Compound; System; Functional; Remark; n-type Schottky barrier for P away from the electrode relative to P toward it [eV]
wurtzite Al0.67Sc0.33N(0001) thin-film capacitor with its top and bottom Mo(110) electrodes shorted together; 8 cation planes thick, ordered alloy with zigzag chains of the rarer cation, bcc Mo strained to fit the film, abrupt single-domain model, with W in place of the metal of the electrode's first plane at its top interface, at the bottom electrode; TASK on r²SCAN+rVV10 geometries; "the same calculation in r2SCAN+rVV10 missed its lab check; includes any change in the interface's bonding"; -0.37